Calculated properties

Tl2BaSnTe4 in No. 122 / r2SCAN+rVV10 / volume 37.4 Å³/atom
Si3N4 in No. 12 / r²SCAN / density 2.95 g/cm³ / energy above competing phases 82 meV/atom / cohesive energy 5.94 eV/atom; vs experiment: Si3N4 (α, P31c): cohesive energy = 3993.2 kJ/mol; Si3N4 (β, P63/m): density = 3200 kg/m³
MgAs2O6 in No. 162 / HSE / computed least direct gap 5.41 eV
Mo16S31 in R3m / r2SCAN+rVV10 / bulk modulus 57 GPa